compound & space group & system & functional & result & experiment \\
\hline
triclinic C$_{10}$H$_{12}$N$_2$O$_8$S$_2$ & No. 2 & - & HSE06+D3(BJ) & calculated electronic band gap 5.1 eV & - \\
cubic Ni$_2$SiSe$_4$ & No. 227 & - & PBEsol & DOS near E$_F$ (about ±0.4 eV) 0.587 states/eV per atom; shear modulus (VRH average) 20.87 GPa; VRH Young's modulus 58.20 GPa; elastic constant C$_{11}$ 101.8 GPa; elastic constant C$_{12}$ 86.54 GPa; elastic constant C$_{44}$ 39.76 GPa & - \\
trigonal TaPtSe$_2$Te$_2$ & No. 164 & - & rVV10 & lowest optical phonon frequency at Γ (imaginary shown as negative) 23.63 cm^-1 & - \\
orthorhombic titanium tantalum chromium nitride TiTaCr$_2$N$_4$ & No. 25 & pressure: 4.5 GPa & PET-OMat-S (machine-learned potential) & volume per atom 9 Å³/atom & - \\
hexagonal SrCuBi intermetallic & No. 187 & - & WC & DOS near E$_F$ (about ±0.2 eV) 0.276 states/eV per atom; mean magnitude of the group velocity on the Fermi surface 3.871 10⁵ m/s & - \\
orthorhombic In$_4$AlP$_4$Sb & No. 44 & - & PBEsol & median energy of optical excitations 3.769 eV & - \\
monoclinic strontium molybdenum oxide Sr$_3$MoO$_6$ & No. 12 & pressure: 5 GPa & mBEEF & threshold energy for strong absorption (10 per micrometer) 3.361 eV; reflectivity R(λ = 589 nm) 15.36 %; index of refraction n for 589 nm light 2.289; extinction coefficient at 589 nm 0.000; index of refraction n for 193 nm light 1.806; extinction coefficient at 193 nm 0.054 & - \\
trigonal selenium & - & +1.5% shear deformation between [0001] and [1$\bar{1}$00] & HSE06+D3 & calculated electronic band gap 2.1 eV & unstrained Se (hexagonal, P3121): band gap = 1.74 eV (300 K, direct) \\
rhombohedral vanadium cobalt nickel silicide V$_3$CoNi$_3$Si$_5$ & No. 160 & - & r2SCAN & magnetic moment 0.2 μ_B/atom & - \\
orthorhombic CuAg$_5$ intermetallic & No. 65 & (001) in-plane biaxial strain of -1.5% & EAM (force field) & energy relative to the unstrained structure 2.142 meV/atom; ⟨σ$_∥$⟩ (tension positive) -1.532 GPa & - \\
rhombohedral Sc$_4$Ir$_2$Tl intermetallic & No. 166 & - & r2SCAN & ΔE$_f$ -0.8 eV atom⁻¹ & - \\
monoclinic In$_2$Ga$_4$Te$_3$S$_3$ & No. 8 & +6.75% shear deformation between [010] and [001] & r²SCAN+D3(BJ) & average distance from each atom to its closest neighbor 2.482 Å; shortest Ga–X distance (X in the first shell) 2.319 Å; maximum distance from Ga to its first-shell neighbors 2.703 Å & - \\